Computed values

Task: estimate the GGA-PBEsol result for BeCuGaS₃ (space group Cc).
Answer: E_f -0.8 eV atom⁻¹

Q: What does HSE06+D3 give for Cd₃SiS₂F₆ (space group P3̄m1)?
A: The calculated direct band gap is 4.213 eV.